DFT results

Compound, Symmetry, Functional, Bhf at Fe (Fermi contact term) [T]
Rb4FeCrO8, "Pmn21, no. 31", "r2SCAN, contact part", 7.0